DFT results

Calculations on an ordered monolayer of the alcohol C10H5F17O (R-OH → RO* + ½ H2, R = 1H,1H,2H,2H-perfluorodecyl) on bare Ta(110) surface (3.72 molecules/nm², 2 per cell) with rev-vdW-DF2 (remark: this kind of calculation missed its lab check; such tilts were far too large) yield a mean tilt of the tails from the surface normal of 26.5 degrees.
With rev-vdW-DF2, we obtain for an ordered monolayer of the thiol C18H38S (R-SH → RS* + ½ H2, R = octadecyl) on clean RuAl(110) surface (3.19 molecules/nm², 2 per cell) (remark: this kind of calculation missed its lab check; r2SCAN+rVV10's magnetism here may be an artefact; such tilts were far too large) a mean tilt of the tails from the surface normal of 56 degrees.